Simulation summary

At the r2SCAN+rVV10 level, PtBa4I4 in C2/m, No. 12 shows a formation energy of -1.61 eV atom⁻¹.